formula & theory & separation work [J m-2] & shortest distance across the interface [angstrom] & contact potential difference [eV] \\
\hline
P6/mmm TaB2(10-11) on Imm2 Cu2SnTe3(010) & r2SCAN+rVV10 & 1.19 & 2.08 & -0.05 \\